phenakite (Be2SiO4), temperature: 300; GGA-PBEsol; κL in the highest-conductivity direction (BTE, PBEsol, 300 K) 75.83 W m-1 K-1; orientation-averaged κph at 300 K with all elements monoisotopic, from PBEsol Boltzmann transport 56.68 W m-1 K-1; 4ph share of the total scattering rate of heat-carrying phonons in a PBEsol phonon BTE calculation at 300 K 3.0 %; thermal-conductivity-weighted median phonon mean free path Λ50 at 300 K (Boltzmann transport, PBEsol) 166.6 nm; κL along a at 300 K (PBEsol, phonon BTE) 46.42 W m-1 K-1; lattice thermal conductivity along the b axis at 300 K from the Boltzmann transport equation with PBEsol 46.42 W m-1 K-1
Cs2PbGe [I-42d], temperature: 300; GGA-PBEsol; κL in the highest-conductivity direction (BTE, PBEsol, 300 K) 0.20 W m-1 K-1; orientation-averaged κph at 300 K with all elements monoisotopic, from PBEsol Boltzmann transport 0.20 W m-1 K-1; 4ph share of the total scattering rate of heat-carrying phonons in a PBEsol phonon BTE calculation at 300 K 9.0 %; thermal-conductivity-weighted median phonon mean free path Λ50 at 300 K (Boltzmann transport, PBEsol) 12.4 nm; κL along a at 300 K (PBEsol, phonon BTE) 0.20 W m-1 K-1; lattice thermal conductivity along the b axis at 300 K from the Boltzmann transport equation with PBEsol 0.20 W m-1 K-1
Sr4PtAs2 [I-42d], temperature: 300; GGA-PBEsol; κL in the highest-conductivity direction (BTE, PBEsol, 300 K) 1.16 W m-1 K-1; orientation-averaged κph at 300 K with all elements monoisotopic, from PBEsol Boltzmann transport 1.01 W m-1 K-1; 4ph share of the total scattering rate of heat-carrying phonons in a PBEsol phonon BTE calculation at 300 K 11.3 %; thermal-conductivity-weighted median phonon mean free path Λ50 at 300 K (Boltzmann transport, PBEsol) 4.9 nm; κL along a at 300 K (PBEsol, phonon BTE) 0.94 W m-1 K-1; lattice thermal conductivity along the b axis at 300 K from the Boltzmann transport equation with PBEsol 0.94 W m-1 K-1
BaMgHgSb2 [Pnma], temperature: 300; GGA-PBEsol; κL in the highest-conductivity direction (BTE, PBEsol, 300 K) 0.67 W m-1 K-1; orientation-averaged κph at 300 K with all elements monoisotopic, from PBEsol Boltzmann transport 0.45 W m-1 K-1; 4ph share of the total scattering rate of heat-carrying phonons in a PBEsol phonon BTE calculation at 300 K 16.9 %; thermal-conductivity-weighted median phonon mean free path Λ50 at 300 K (Boltzmann transport, PBEsol) 7.1 nm; κL along a at 300 K (PBEsol, phonon BTE) 0.29 W m-1 K-1; lattice thermal conductivity along the b axis at 300 K from the Boltzmann transport equation with PBEsol 0.67 W m-1 K-1
zircon-type TaBO4, temperature: 300; GGA-PBEsol; κL in the highest-conductivity direction (BTE, PBEsol, 300 K) 52.13 W m-1 K-1; orientation-averaged κph at 300 K with all elements monoisotopic, from PBEsol Boltzmann transport 46.31 W m-1 K-1; 4ph share of the total scattering rate of heat-carrying phonons in a PBEsol phonon BTE calculation at 300 K 2.4 %; thermal-conductivity-weighted median phonon mean free path Λ50 at 300 K (Boltzmann transport, PBEsol) 198.5 nm; κL along a at 300 K (PBEsol, phonon BTE) 43.18 W m-1 K-1; lattice thermal conductivity along the b axis at 300 K from the Boltzmann transport equation with PBEsol 43.18 W m-1 K-1
Na2CaTi3W3FeCo5As9 [P31m], temperature: 300; GGA-PBEsol; κL in the highest-conductivity direction (BTE, PBEsol, 300 K) 8.84 W m-1 K-1; orientation-averaged κph at 300 K with all elements monoisotopic, from PBEsol Boltzmann transport 6.60 W m-1 K-1; 4ph share of the total scattering rate of heat-carrying phonons in a PBEsol phonon BTE calculation at 300 K 3.6 %; thermal-conductivity-weighted median phonon mean free path Λ50 at 300 K (Boltzmann transport, PBEsol) 38.3 nm; κL along a at 300 K (PBEsol, phonon BTE) 8.84 W m-1 K-1; lattice thermal conductivity along the b axis at 300 K from the Boltzmann transport equation with PBEsol 8.84 W m-1 K-1
In2Ga3O6N [R3m], temperature: 300; GGA-PBEsol; κL in the highest-conductivity direction (BTE, PBEsol, 300 K) 21.50 W m-1 K-1; orientation-averaged κph at 300 K with all elements monoisotopic, from PBEsol Boltzmann transport 18.92 W m-1 K-1; 4ph share of the total scattering rate of heat-carrying phonons in a PBEsol phonon BTE calculation at 300 K 4.8 %; thermal-conductivity-weighted median phonon mean free path Λ50 at 300 K (Boltzmann transport, PBEsol) 97.2 nm; κL along a at 300 K (PBEsol, phonon BTE) 21.50 W m-1 K-1; lattice thermal conductivity along the b axis at 300 K from the Boltzmann transport equation with PBEsol 21.50 W m-1 K-1
cuprite Cu2O, temperature: 300, grain: 50; GGA-PBEsol; κL in the highest-conductivity direction (BTE, PBEsol, 300 K) 2.92 W m-1 K-1; orientation-averaged κph at 300 K with all elements monoisotopic, from PBEsol Boltzmann transport 2.95 W m-1 K-1; 4ph share of the total scattering rate of heat-carrying phonons in a PBEsol phonon BTE calculation at 300 K 28.2 %; thermal-conductivity-weighted median phonon mean free path Λ50 at 300 K (Boltzmann transport, PBEsol) 5.2 nm; κL along a at 300 K (PBEsol, phonon BTE) 2.92 W m-1 K-1; lattice thermal conductivity along the b axis at 300 K from the Boltzmann transport equation with PBEsol 2.92 W m-1 K-1 [measured: thermal conductivity 0.0558 W/(cm K) (299.6 K, 99.96% pure, large single crystal)]